Formula & Symmetry & Case & Method & Net magnetic moment [μB/atom] \\
\hline
trigonal BaCa2RuFe2O9 & P3m1 & - & r2SCAN+rVV10 & 0.74 \\
tetragonal BaMnFeP2 (100) & I-4m2 & film 5.7 angstroms in thickness & r2SCAN+rVV10 & 1.08 \\
orthorhombic NbVMo2Se6Te2 & Imm2 & - & rev-vdW-DF2 & 0.11 \\
monoclinic Sc6Fe3Zn3B2C & C2/m & - & DFT (r2SCAN) & 0.12 \\
tetragonal MnFe3 (100) & I4/mmm & film 5.1 angstroms in thickness & DFT (r2SCAN) & 3.02 \\
monoclinic AlVNb2O8 & Cm & - & DFT (PBEsol) & 0.17 \\
trigonal InSnCrF6 & P3 & 2D sheet, 2L & MS1 & 0.33 \\
rhombohedral AuCoO2 (11-20) & R-3m & film 10.0 angstroms in thickness & HISS & 0.29 \\